Calculated properties

harmonic transition-state theory on RPBE//rev-vdW-DF2 run on reaction Ir(C2H4)2(Cp)* → Ir(C2H4)2* + (Cp)* on Ir(111) precovered with 1.9 (Cp) per nm², supercell area of 1.61 nm² (remark: the layer has a lower arrangement that the search missed; the path may rise further; any barrier to entering the layer is left out; only an estimate, as no saddle converged; may be too fast, as any rise to the separated fragments isn't counted) finished: log10 of the reaction probability per collision from the gas (300 °C, if the layer doesn't block it) = -23.2
harmonic transition-state theory on optB88-vdW//rev-vdW-DF2 run on surface reaction BH₃(ads) → BH₂(ads) + H(ads) on Cp-covered Mo(110) (2.3 Cp nm⁻²), supercell area of 1.75 nm² (remark: the same calculation in rev-vdW-DF2 missed its lab check on clean surfaces' barriers; the barrier may be too high, as the path starts above the reactants' lowest state; any barrier to entering the layer is left out) finished: log10 of the reaction probability per collision from the gas (300 °C, if the layer doesn't block it) = 0.0